Calculated properties

r²SCAN gives Pd on amorphous Al2O3 (remark: a learned potential made the glass; this method failed a lab check: effective work function on HfO₂) an effective work function of 5.032 eV.

r²SCAN predicts that the crystalline Ir3Rh/a-HfO2 interface, interfacial oxygen 4.5 nm⁻² (remark: a learned potential made the glass; this method failed its lab check) has an effective work function of 5.539 eV.

r²SCAN predicts that the Ta3Si/a-ZrO2 interface (remark: a learned potential made the glass; this method failed a lab check: effective work function on HfO₂) has an effective work function of 4.034 eV.

r²SCAN predicts that the crystalline AgNi/a-HfO2 interface, interfacial oxygen 4.5 nm⁻² (remark: a learned potential made the glass; this method failed its lab check) has an effective work function of 5.267 eV.